Li2ScTlS2Se2 (space group P1) | r²SCANh | formation energy referenced to the Cc phases of LiTlSSe and LiScSSe: 7.494 meV atom⁻¹